Simulation summary

## ordered AlP0.6Sb0.4(100) surface in Imm2, No. 44, 8.1 Å thick film
GGA-PBEsol results
calculated band gap: 1.06 eV

## Y3Mn3S8 (yttrium manganese sulfide) in R-3m, No. 166, neutral vacant Y site, calculated in a cell of 28 atoms
LDA results
remark: not the ground state
DOS near EF (about ±0.4 eV): 0.326 states/eV per atom
spin polarization P close to the Fermi level: 94.86 %
total magnetization of the cell: 25 μ_B
maximum spin magnetic moment on a single atom: 4.354 μ_B

## double perovskite LiLa2NbO6(010) surface, 5.8 Å thick film
GGA-PBEsol results
specific surface energy: 1.02 J/m2

## Ga2AlB2As5 in Cm, No. 8, Te at the B position (site 1 of 2), 1 out of 12
WC results
remark: doubtful: it includes the strain energy of another functional's geometry
substitutional energy: 1.79 eV

## SnGeSi2O8 in P2/m, No. 10, Ga at the Sn position, 1 out of 4
r²SCAN results
cell parameter a: 4.370 Å
b-axis length: 2.835 Å
unit cell dimension c: 8.787 Å
avg. dopant–NN distance (6 neighbors): 1.959 Å
atomic volume change ΔΩ/Ω0: -1.104 %

## VMo2C2 (vanadium molybdenum carbide) in R-3m, No. 166, (11-20) slab, 7.4 Å thick film
LDA results
DOS near EF (about ±0.2 eV): 0.754 states/eV per atom

## In2Ga5Sb7 (indium gallium antimonide) in Cm, No. 8, Si at the Sb position (site 3 of 7), 1 out of 21
MACE-MPA-0 (machine-learned potential) results
substitutional energy: 0.79 eV

## Ni6MnFe5 in Cm
MEAM (force field) results
B0: 175 GPa

## Sc3Ti5N8 (scandium titanium nitride) in R-3m, No. 166
r²SCAN results
average volume per atom: 10.1 Å³ per atom

## Ti3Te2Se2 in Pm, No. 6
r²SCAN results
cell parameter a: 10.14 Å
b-axis length: 3.673 Å
unit cell dimension c: 10.25 Å
β (conventional cell): 119.0 °

## intermetallic Hf16AgAu15In16 in I-43m, No. 217
HSE results
cell parameter a: 12.87 Å

## GaAl7As8 in Amm2, Si substituting for Al (site 4 of 4), 1 in 21
r²SCAN results
cell parameter a: 4.016 Å
b-axis length: 16.02 Å
unit cell dimension c: 11.32 Å
avg. dopant–NN distance (4 neighbors): 2.399 Å
atomic volume change ΔΩ/Ω0: -0.464 %

## PtCu5Zn6 in Immm, (001) surface, 17.2 Å film
GGA-PBEsol results
specific surface energy: 1.58 J/m2

## Cs2MgMnCl6 in I4/mmm
AM05 results
calculated widest gap in the density of states around EF: 2.386 eV
calculated energy separation between the highest filled and lowest empty states: 2.386 eV

## Ba2SrWO6 (barium strontium tungsten oxide) in C2/m, No. 12, (010) slab, 9.0 Å thick film
r2SCAN+D3(BJ)-ATM results
electron affinity χ: 2.52 eV

## Sc5PtPd2 in Fmmm
r2SCAN+D3(BJ) results
DOS near EF (about ±0.4 eV): 1.026 states/eV per atom